| Crystal | Space group | System | Functional | (S²σ/τ)_max at T = 300 K [×10¹⁰ W/(m K² s)] | (S²σ/τ)_max at T = 600 K [×10¹⁰ W/(m K² s)] | (S²σ/τ)_max at T = 900 K [×10¹⁰ W/(m K² s)] |
|---|---|---|---|---|---|---|
| InNbO3 | R-3 | electrons | HSE06+SOC | 35 | 46 | 50 |